DFT results

Fe2TeSeS2 (space group No. 6), (1+1) SL / PBE (remark: doubtful: it includes the strain energy of another functional's geometry) / enthalpy of formation -0.32 eV per atom
Ti2TaVMo2 (space group Imm2), 1 + 1 superlattice / PBE (remark: doubtful: it includes the strain energy of another functional's geometry) / enthalpy of formation 0.11 eV per atom
Cs2TlInCl6 (space group No. 225), (1+1) SL / PBE / enthalpy of formation -1.54 eV per atom
Ga2PSb (space group No. 160) / LDA / enthalpy of formation -0.21 eV per atom
CsSnIClBr (space group No. 25), (2+2) SL / PBEsol / enthalpy of formation -1.29 eV per atom
NbWRe (space group No. 67), (2+2) SL / PBEsol / enthalpy of formation -0.06 eV per atom
ZnPbHg2S2Te2 (space group No. 156), (2+2) SL / PBE / enthalpy of formation -0.23 eV per atom
Pt3PdSi2Ge2 (space group P1), 2 + 2 superlattice / PBE (remark: doubtful: it includes the strain energy of another functional's geometry) / enthalpy of formation -0.55 eV per atom
InAlSbAs (space group No. 160) / PBE (remark: doubtful: it includes the strain energy of another functional's geometry) / enthalpy of formation -0.23 eV per atom
wolframite-type ScNbO4 (space group P2/c) / MACE-MPA-0 (machine-learned potential) / enthalpy of formation -3.19 eV per atom
Zn4S2TeSe (space group P-4m2), 1 + 1 superlattice / PBE / enthalpy of formation -0.65 eV per atom
Ta2HfNbV2C4 (space group No. 7), (2+2) SL / r2SCAN / enthalpy of formation -0.67 eV per atom
cubic cesium lead bromide (space group No. 221) / PET-OMAD-S (machine-learned potential) / enthalpy of formation -1.39 eV per atom
PtSe2 (platinum diselenide), freestanding sheet / PBE+D3(BJ) / enthalpy of formation -0.21 eV per atom
ZrTiSiGe (space group No. 6), (1+1) SL / r2SCAN (remark: doubtful: it includes the strain energy of another functional's geometry) / enthalpy of formation -0.80 eV per atom
Cd2SeSO8 (space group C2/m), 2 + 2 superlattice / MACE-MPA-0 (machine-learned potential) / enthalpy of formation -1.29 eV per atom
LuAuGe (space group P63mc) / PET-OMAD-S (machine-learned potential) / enthalpy of formation -0.79 eV per atom
TaNbCN (space group No. 187), (2+2) SL / LDA (remark: doubtful: it includes the strain energy of another functional's geometry) / enthalpy of formation -0.95 eV per atom
TiMoSiGe (space group No. 156), (1+1) SL / PBE / enthalpy of formation -0.30 eV per atom
Pb2Cd2Se2TeS (space group Pc), 2 + 2 superlattice / PBEsol / enthalpy of formation -0.45 eV per atom
InS (indium monosulfide), freestanding sheet / LDA (remark: doubtful: it includes the strain energy of another functional's geometry) / enthalpy of formation -0.56 eV per atom
HfTiN (space group No. 31) / PBE / enthalpy of formation -1.21 eV per atom
Ni2GeSi (space group P21) / MACE-MPA-0 (machine-learned potential) / enthalpy of formation -0.31 eV per atom
InGaPBi (space group No. 156) / LAK (remark: doubtful: it includes the strain energy of another functional's geometry) / enthalpy of formation -0.04 eV per atom
NbMoCSi (space group No. 156) / PET-OMat-S (machine-learned potential) / enthalpy of formation -0.22 eV per atom
YAl2Ge2 (space group No. 164) / PBEsol / enthalpy of formation -0.46 eV per atom
ZrSnS3Te (space group No. 1), (1+1) SL / r2SCAN / enthalpy of formation -0.78 eV per atom
Nb2MoWS2Se6 (space group No. 25), (1+1) SL / LDA (remark: doubtful: it includes the strain energy of another functional's geometry) / enthalpy of formation -0.86 eV per atom
BaPtAl (space group No. 187) / PBEsol / enthalpy of formation -0.67 eV per atom
Mo6AlIr (space group Pm-3), 1 + 1 superlattice / PET-MAD-S 1.6 (machine-learned potential) / enthalpy of formation -0.22 eV per atom
Sc2ZrAs2S2 (space group Pmmm) / r2SCAN (remark: doubtful: it includes the strain energy of another functional's geometry) / enthalpy of formation -1.57 eV per atom
Y2MnNiCo2 (space group No. 51), (1+1) SL / RPBE (remark: doubtful: it includes the strain energy of another functional's geometry) / enthalpy of formation -0.13 eV per atom